Computed values

triclinic CsK₆Lu₇Hf₅O₂₄ [P1̄, #2] / r2SCAN / elongation of the equilibrium shape 1.13 / flatness of the equilibrium shape 5.54 / share of the equilibrium shape on its main form of face 75 % / mean surface energy of the equilibrium shape 0.34 J/m² / formation energy of a 5 nm particle -3.175 eV per atom / sphericity of the equilibrium shape 0.55
monoclinic Sr₂₀Ag₃₃ [C2/m, #12] / r2SCAN+rVV10 / elongation of the equilibrium shape 1.23 / flatness of the equilibrium shape 1.48 / share of the equilibrium shape on its main form of face 38 % / mean surface energy of the equilibrium shape 0.62 J/m² / formation energy of a 5 nm particle -0.080 eV per atom
hexagonal Zr₅TlC₄Sb [P6̄m2, #187] / r2SCAN / elongation of the equilibrium shape 1 / share of the equilibrium shape on its main form of face 86 % / mean surface energy of the equilibrium shape 0.51 J/m²
orthorhombic Co₆GaB₂ [Immm, #71] / r2SCAN / elongation of the equilibrium shape 1.01 / flatness of the equilibrium shape 1.01 / mean surface energy of the equilibrium shape 2.15 J/m² / formation energy of a 5 nm particle 0.067 eV per atom / sphericity of the equilibrium shape 0.96
α-cristobalite SiO2 [P41212] / r2SCAN+rVV10 (remark: with most of the surface rearranged) / elongation of the equilibrium shape 1 / flatness of the equilibrium shape 1.28 / share of the equilibrium shape on its main form of face 37 % / mean surface energy of the equilibrium shape 1.80 J/m² / formation energy of a 5 nm particle -2.847 eV per atom [expt.: SiO2 (amorphous): mean surface energy = 0.26 J/m² (296 K, total surface energy, anhydrous, heat of solution)]
orthorhombic CaGe₂O₅ [Pbam, #55] / r2SCAN / elongation of the equilibrium shape 1.02 / flatness of the equilibrium shape 1.23 / share of the equilibrium shape on its main form of face 26 % / mean surface energy of the equilibrium shape 1.22 J/m² / formation energy of a 5 nm particle -2.181 eV per atom / sphericity of the equilibrium shape 0.96
tetragonal Sc₂SnO₂ [I4/mmm, #139] / r2SCAN+rVV10 / elongation of the equilibrium shape 1.11 / flatness of the equilibrium shape 1 / share of the equilibrium shape on its main form of face 51 % / mean surface energy of the equilibrium shape 0.97 J/m² / formation energy of a 5 nm particle -2.589 eV per atom / sphericity of the equilibrium shape 0.90
hexagonal MgIn₄Sn [P6̄m2, #187] / r2SCAN+rVV10 (remark: with most of the surface rearranged) / elongation of the equilibrium shape 1 / flatness of the equilibrium shape 1.09 / mean surface energy of the equilibrium shape 0.50 J/m² / formation energy of a 5 nm particle 0.122 eV per atom / sphericity of the equilibrium shape 0.94 / share of the equilibrium shape on {0001} 20 %